Computed values

## bare AlN(10-10), surface N atom (bonded to 3 Al, and to Hf of the adsorbate; level with the adsorbate-free surface's top heavy atom) beside intact adsorbed Hf(NEtMe)4, coverage 0.59 per nm²
r2SCAN+rVV10 results
remark: partly dissociated, with a bond stretched by over 18%; at best metastable, as a reacted form is lower
shortest bond length N-Al: 1.86 Å
longest bond length N-Al: 1.89 Å
bond length N-Hf (to the adsorbate): 2.25 Å